Simulation summary

Compound	Space group	Method	Result
GeP₄Si₂	P1̄, No. 2	r2SCAN+rVV10	formation energy from the elements -0.1 eV atom⁻¹
IrSe₅Y₂	Cm, No. 8	r2SCAN+rVV10	formation energy from the elements -1.5 eV atom⁻¹
Ti5MoC2N4	P-3m1	DFT (r2SCAN)	bulk elastic modulus 299 GPa
Ag₄Cu₅O₁₀	P2/m, No. 10	DFT (r2SCAN)	formation energy from the elements -0.5 eV atom⁻¹